DFT results

Calculations on a surface Ta atom (bonded to 10 Ta, and to C of the adsorbate; 0.1 Å above the adsorbate-free surface's top heavy atom; one of 3 alike) beside reacted InMe3 (split into CH3In (on Ta) and 2 × CH3 (on Ta)) on clean (110) surface of tantalum (coverage 0.81 × 10¹⁴ cm⁻²) with r2SCAN+rVV10 (remark: other products may be lower) yield a shortest Ta–Ta bond length of 2.82 Å, a largest bond length d(Ta–Ta) of 3.30 Å and a r(Ta_surf–C_ads) of 2.40 Å.